1. one K atom on free-standing pristine monolayer GaS: rev-vdW-DF2 on r2SCAN+rVV10 geometries (remark: not checked against measurements) barrier to pass through the sheet from where it lands 3.94 eV
2. gas-phase ion-pair formation e⁻ + InMe2Br → InMeBr⁺ + CH3⁻ + e⁻: r2SCAN-D4//ωB97X-D3(BJ) (remark: not checked against measurements) thermochemical threshold energy at 0 K 9.41 eV
3. SiO₂/Si₃N₄ (model 2), N atom (bonded to 3 Si at 1.68 to 1.73 Å; 6.8 Å into the amorphous Si3N4 from the interface) in a stack: r2SCAN ΔSCF on HSE06 geometries (remark: atoms' shifts narrowly missed their lab check; one small model of the interface) core-level N 1s binding-energy shift (relative to the mean line inside the amorphous Si3N4) -0.03 eV
4. Ru(PF₃)* decomposition to Ru* + PF₃* on Ru(0001) in the presence of 5.9 preadsorbed P per nm², simulation cell of 1.02 nm² in the surface plane: RPBE//rev-vdW-DF2 (remark: this method puts whole depositions too far uphill; the surface itself rearranges; an adsorbed state may be short-lived) reaction energy (each species adsorbed separately) 0.75 eV
5. the reactant complex of the gas-phase reaction HfCpCl3 + Si(OH)3(Si(OH)3) → Hf(Si(OH)3)CpCl2 + SiCl(OH)3, singlet; second reactant: a molecular model of an oxygen vacancy, which is an Si-Si bond; surface modeled: silica: PBE0-D3(BJ)//ωB97X-D3(BJ) (remark: not checked against measurements) enthalpy at 298 K relative to the separated reactants -94.7 kJ/mol
6. gas-phase reaction between Al(CH₃)₂Cl and SiCl₂ yielding the insertion product Al(SiCl₃)(CH₃)₂: PW6B95-D3(BJ)//ωB97X-D3(BJ) reaction enthalpy at 298 K -73.3 kJ/mol
7. titanium trialuminide [I4/mmm, #139], Cl bound to the Ti vacancy, 3 Ti and 9 Al neighbouring Cl, after migration of one Al from its own sublattice to that of Ti, energy to create the vacancy included, Cl supplied by Cl₂ gas, Ti removed to a pure Ti reservoir: RPBE on rescaled r2SCAN geometries (remark: not checked against measurements) solution energy (without zero-point energy) 3.12 eV, solution energy (with zero-point energy from r2SCAN) 3.15 eV
8. clean Ir(111), reaction HfCl4 → HfCl3* + Cl*, lateral cell area: 1.02 nm²: r2SCAN+rVV10 (remark: this method missed its lab check on barriers) activation barrier (from the adsorbed state) 0.51 eV, transition-state energy (relative to the separated reactants) -1.78 eV